Computed values

formula & system & theory & remark & isotropic hyperfine parameter a(⁶⁹Ga) [MHz] & anisotropic part (A∥ − a$_{iso}$)/2 of the ⁶⁹Ga hyperfine interaction [MHz] \\
\hline
α-gallium nitride & V$_{Ga}$, charge 0, spin 3/2, about C3v symmetry, nucleus: Ga with 4 N at 1.91 to 1.97 Å, 1.91 Å from the atom with the most spin, mean of 3 alike & PBEsol on HSE06 geometries & the isotropic part lacks core polarization & -23.8 & 0.23 \\
β-gallium oxide & As$_{O}$, charge 0, spin 1/2, on the O site with 3 Ga at a mean 1.91 Å, about Cs symmetry, nucleus: Ga with 5 O at 1.94 to 2.17 Å and 1 As at 2.34 Å, 2.34 Å from the atom with the most spin, mean of 2 alike & PBEsol on HSE06 geometries & this charge is never the stable one; the isotropic part lacks core polarization & 90.5 & 6.94 \\